Simulation summary

SnInAgMg (Cm) | PBEsol | volume 23.6 Å³/atom
Tl$_{2}$AlZn$_{3}$Y$_{3}$La$_{3}$ (Imm2) | MACE-MPA-0 (machine-learned potential) | ΔH$_{f}$ -0.36 eV/atom
TiNa$_{2}$TeO$_{6}$ (R3), -1.6% biaxial strain in the (0001) plane | M05 | calculated smallest valence-to-conduction band gap at the same k-point 5.680 eV
Pt$_{2}$K$_{4}$S$_{2}$TeSe (Cm) | PBEsol | first-shell ⟨d⟩ at the K site 3.471 Å